Calculated properties

## H atom elimination from Si(O)H(OH) upon gas-phase electron capture to leave the SiO(OH)⁻ anion
ωB97M-V//ωB97X-D3(BJ) results
remark: not checked against measurements
thermochemical threshold at 0 K: 1.13 eV

## the aqueous cleavage of the Ge-Te bond of GeH2(OH)-TeGeH3 (a cluster model of GeTe) by HCl, 3 further explicit waters, etchant at 1 mol/L, its parts already together, direct path with no adduct
ωB97M-V/C-PCM//B3LYP-D4 results
remark: this method missed its lab check
activation free energy at 25 °C (largest rise from the reactants or any earlier minimum): 64.5 kJ/mol
log10 of the per-bond transition state theory rate in s⁻¹ at 25 °C with 1 M preformed etchant complex: 1.5

## amorphous Si₂₈B₂₄N₅₄C₈H₁₀ cell representing SiBCN with 8 at.% H, one CO molecule, site of lowest insertion energy in one supercell, nearest atom of the unperturbed glass 2.71 Å from its center, tightest contact C–H 2.39 Å
rev-vdW-DF2 on r2SCAN+rVV10 geometries results
remark: not checked against measurements; the glass is a bond-switching model; for the intact gas, which may also react with the glass
ΔE_sol (free gas → dissolved state, negative if exothermic): -0.26 eV

## rhodium silicide (RhSi) in Pnma, No. 62, vacancy on the rhodium sublattice
r2SCAN results
remark: this method missed its lab check on diffusion in compounds; a lower path may exist
E_m (∥ a): 2.66 eV
Q_a (E_f + E_m), stoichiometric crystal at 300 °C: 4.82 eV
migration energy along the b axis: 2.82 eV
activation energy for diffusion along b (formation + migration), stoichiometric crystal at 300 °C: 4.98 eV
activation energy for migration along [001]: 3.38 eV
Q∥c (formation plus migration), stoichiometric crystal at 300 °C: 5.54 eV